| Crystal | System | Functional | Remark | Energy of mixing from SnPtS2Se2 and SnPtS2Te2 as such sheets [meV/atom] |
|---|---|---|---|---|
| PtSnS2TeSe | 2D sheet | HSEsol | doubtful: it includes the strain energy of another functional's geometry | 1.501 |